Calculated properties

r²SCAN+rVV10 run on clean Ti(0001) surface, etch step NF3(g) → 3 F (each on 3 Ti) + N (on 3 Ti) (NF3 breaking its N-F bond), periodic surface cell, 1.19 nm² in area (remark: r2SCAN+rVV10's magnetism here may be an artefact) finished: ZPE correction to Ea (from the adsorbed state) = -0.05 eV, change in zero-point energy from the separated reactants to the transition state = -0.05 eV, ZPE contribution to the adsorption energy of the unreacted adsorbed state = -0.01 eV, zero-point correction to ΔEr, infinitely separated reactants to product = 0.00 eV
r²SCAN+rVV10 run on NH2/NH-terminated β-Si3N4(0001) (6.0 NH2/nm², 6.0 NH/nm²), etch step (*N)2(*NH)Si(SH) + H2O(g) → (*N)2(*NH)Si(OH) + H2S(g) (H2O replacing SH), simulation box with 1.50 nm² in-plane area finished: barrier ZPE correction (referenced to the adsorbed initial state) = -0.03 eV, vibrational zero-point correction to the saddle-point energy relative to the infinitely separated reactants = 0.04 eV, ZPE(adsorbed reactant state) − ZPE(separated reactants) = 0.07 eV, zero-point energy correction to the reaction energy from separated reactants to separated products = -0.03 eV
r²SCAN+rVV10 run on clean β2(2×4) reconstruction of GaAs(001), reaction PH3(g) → PH2* + H* (dissociative adsorption) at the two atoms of one dimer (bare As and bare As), dimer in the top layer, surface cell of 2.55 nm² finished: zero-point vibrational contribution to the activation energy out of the adsorbed precursor state = -0.05 eV, ZPE contribution to the saddle-point energy relative to the separated reactants = 0.02 eV, change in the pre-reaction adsorption energy on including ZPE = 0.07 eV, change in the product's energy relative to the separated reactants on including ZPE = 0.05 eV
r²SCAN+rVV10 run on otherwise Cl-terminated Si(001)-(2×1) with rebonded SB steps, reaction Cl* + H* → HCl(g) (recombinative desorption) at two neighbouring rebonded atoms at a step's foot (Si-Cl and Ge-H), slab model with a 4.73 nm² lateral cell (remark: the saddle may be that of another motion) finished: zero-point energy difference between transition state and initial state = -0.04 eV